Computed values

Task: estimate the optB86b-vdW result for H$_{2}$MgO$_{2}$ (#8).
Answer: formation energy from the elements -1.9 eV per atom
As measured, H2MgO2 (P-3m1) has a formation enthalpy of -925 kJ/mol (298 K).

Task: estimate the HSE06 result for BiInO$_{3}$ (#8).
Answer: formation energy from the elements -1.3 eV per atom

Task: estimate the PET-OMat-S (machine-learned potential) result for CaCuPd (#74).
Answer: formation energy from the elements -0.5 eV per atom

Q: What does PBEsol give for MoN$_{2}$W$_{3}$ (#25)?
A: The formation energy from the elements is -0.3 eV per atom.

Q: What does r²SCAN give for AgGaZr$_{2}$ (#123)?
A: The formation energy from the elements is -0.3 eV per atom.

Q: What does HSE06 give for HfMg$_{3}$Pd$_{4}$ (#123)?
A: The formation energy from the elements is -0.8 eV per atom.

Task: estimate the PET-MAD-S 1.6 (machine-learned potential) result for Au$_{3}$Se$_{4}$V (#215).
Answer: formation energy from the elements -0.3 eV per atom

Q: What does r²SCAN give for Mn$_{3}$Pb (#99)?
A: The formation energy from the elements is 0.1 eV per atom.

Task: estimate the PBEsol result for BaHf$_{3}$S$_{8}$Sr (#8).
Answer: formation energy from the elements -1.8 eV per atom

Task: estimate the r²SCAN+rVV10 result for KSr2AsO (P4/mmm).
Answer: formation energy from the elements -1.7 eV per atom

Task: estimate the PBEsol result for LiNaNb$_{2}$O$_{6}$ (#25).
Answer: formation energy from the elements -2.6 eV per atom

Q: What does OFR2 give for AlAuNi$_{2}$ (#123)?
A: The formation energy from the elements is -0.4 eV per atom.